Calculated properties

When Hf3Rh5/GaN(0001) is calculated with r²SCAN, the areal energy density of the interface is 1.69 J/m2.
When VNi2Ga/InGaAs2(001) is calculated with r²SCAN, the areal energy density of the interface is 0.38 J/m2.